Zn2BaAs2 (P-3m1, #164) was studied in r2SCAN meta-GGA, where its mean Bader charge on barium atoms equals 1.31 e, its mean Bader charge on zinc atoms equals 0.55 e and its mean Bader charge on arsenic atoms equals -1.20 e.

Fe8MgLa3 (R3m, #160) was studied in r2SCAN meta-GGA, where its mean Bader charge on lanthanum atoms equals 0.95 e, its mean Bader charge on magnesium atoms equals 1.49 e and its mean Bader charge on iron atoms equals -0.54 e.

Within r2SCAN meta-GGA, Au2PdBa (R-3m, #166) is found to have a mean Bader charge on barium atoms of 1.39 e, a mean Bader charge on palladium atoms of -0.26 e and a mean Bader charge on gold atoms of -0.56 e.

Within r2SCAN meta-GGA, Al2NiTa6 (P-62m, #189) is found to have a mean Bader charge on tantalum atoms of 0.35 e, a mean Bader charge on nickel atoms of -1.65 e and a mean Bader charge on aluminum atoms of -0.22 e.

Sn6Ag4Ba (P-6m2, #187) was studied in r2SCAN meta-GGA, where its mean Bader charge on barium atoms equals 1.28 e, its mean Bader charge on silver atoms equals -0.38 e and its mean Bader charge on tin atoms equals 0.04 e.

Within r2SCAN meta-GGA, Zn2Mg10La (Fmmm, #69) is found to have a mean Bader charge on lanthanum atoms of 1.07 e and a mean Bader charge on zinc atoms of -2.61 e.

L12 Tl3Tb was studied in r2SCAN meta-GGA, where its mean Bader charge on terbium atoms equals 1.45 e and its mean Bader charge on thallium atoms equals -0.48 e.

In7La3 (Cmmm, #65) was studied in r2SCAN meta-GGA, where its mean Bader charge on lanthanum atoms equals 1.18 e and its mean Bader charge on indium atoms equals -0.50 e.

Th2K3RbTe6 (C2/m, #12) was studied in r²SCAN+rVV10, where its mean Bader charge on rubidium atoms equals 0.76 e, its mean Bader charge on potassium atoms equals 0.80 e, its mean Bader charge on thorium atoms equals 2.06 e and its mean Bader charge on tellurium atoms equals -1.21 e.

Within r2SCAN meta-GGA, AgBaF4 (C2/c, #15) is found to have a mean Bader charge on silver atoms of 1.20 e, a mean Bader charge on barium atoms of 1.75 e and a mean Bader charge on fluorine atoms of -0.74 e.

Within r2SCAN meta-GGA, AuAgHf (I4mm, #107) is found to have a mean Bader charge on hafnium atoms of 1.70 e, a mean Bader charge on silver atoms of -0.54 e and a mean Bader charge on gold atoms of -1.16 e.

Within r2SCAN meta-GGA, Zn3Co2Y4 (P2/m, #10) is found to have a mean Bader charge on yttrium atoms of 1.46 e, a mean Bader charge on cobalt atoms of -1.20 e and a mean Bader charge on zinc atoms of -1.14 e.

Within r²SCAN+rVV10, InAg2Se3 (Fdd2, #43) is found to have a mean Bader charge on silver atoms of 0.35 e, a mean Bader charge on indium atoms of 1.12 e and a mean Bader charge on selenium atoms of -0.61 e.

Au2CeGe2 (C2/m, #12) was studied in r2SCAN meta-GGA, where its mean Bader charge on cerium atoms equals 1.60 e, its mean Bader charge on gold atoms equals -0.71 e and its mean Bader charge on germanium atoms equals -0.09 e.

MgCaBaF6 (P-31c, #163) was studied in r2SCAN meta-GGA, where its mean Bader charge on barium atoms equals 1.76 e, its mean Bader charge on calcium atoms equals 1.67 e, its mean Bader charge on magnesium atoms equals 1.79 e and its mean Bader charge on fluorine atoms equals -0.87 e.

ZnCu2Sr2O2S2 (I4/mmm, #139) was studied in r2SCAN meta-GGA, where its mean Bader charge on strontium atoms equals 1.54 e, its mean Bader charge on copper atoms equals 0.42 e, its mean Bader charge on zinc atoms equals 1.22 e, its mean Bader charge on oxygen atoms equals -1.40 e and its mean Bader charge on sulfur atoms equals -1.17 e.

Within r2SCAN meta-GGA, Sn6Fe6Er (Cmcm, #63) is found to have a mean Bader charge on erbium atoms of 1.45 e, a mean Bader charge on iron atoms of 0.01 e and a mean Bader charge on tin atoms of -0.25 e.

RuPrSi2 (P21/m, #11) was studied in r2SCAN meta-GGA, where its mean Bader charge on praseodymium atoms equals 1.50 e, its mean Bader charge on ruthenium atoms equals -1.22 e and its mean Bader charge on silicon atoms equals -0.14 e.

Within r2SCAN meta-GGA, Co2Ni9Pd (P4/mmm) is found to have a mean Bader charge on cobalt atoms of 0.23 e, a mean Bader charge on nickel atoms of -0.01 e and a mean Bader charge on palladium atoms of -0.39 e.

Zr2CuZn3 (P63/mmc) was studied in r2SCAN meta-GGA, where its mean Bader charge on zirconium atoms equals 1.12 e, its mean Bader charge on copper atoms equals -0.72 e and its mean Bader charge on zinc atoms equals -0.51 e.

AlAu2AgSr (I-4m2, #119) was studied in r2SCAN meta-GGA, where its mean Bader charge on strontium atoms equals 1.46 e, its mean Bader charge on silver atoms equals -0.18 e, its mean Bader charge on gold atoms equals -1.30 e and its mean Bader charge on aluminum atoms equals 1.32 e.

Within r²SCAN+rVV10, Tl4La3YS8 (R-3m) is found to have a mean Bader charge on thallium atoms of 0.60 e, a mean Bader charge on lanthanum atoms of 1.90 e, a mean Bader charge on yttrium atoms of 2.03 e and a mean Bader charge on sulfur atoms of -1.27 e.

AlTb2Ge3 (Pnma, #62) was studied in r2SCAN meta-GGA, where its mean Bader charge on terbium atoms equals 1.50 e, its mean Bader charge on aluminum atoms equals 1.51 e and its mean Bader charge on germanium atoms equals -1.50 e.

Ba3GaPu2O9 (P3) was studied in r²SCAN+U, where its mean Bader charge on barium atoms equals 1.58 e, its mean Bader charge on gallium atoms equals 1.99 e, its mean Bader charge on plutonium atoms equals 2.46 e and its mean Bader charge on oxygen atoms equals -1.30 e.